compound & space group & method & average Bader charge of V [e] & average Bader charge of Ge [e] \\
\hline
V10Ge7 & P-31m & r²SCAN & 0.85 & -1.22 \\